First-principles data

[r2SCAN] VW2Se6 (P-31m): computed band gap = 0.00 eV
[PBEsol] Mo2RhNi (Pmmn), +2.25% biaxial strain in the (001) plane: computed band gap = 0.00 eV
[HSE03] cubic PuAl3, +4.5% biaxial strain in the (001) plane: computed band gap = 0.00 eV
[HSE06] LaIrSiP (P4/nmm): computed band gap = 0.00 eV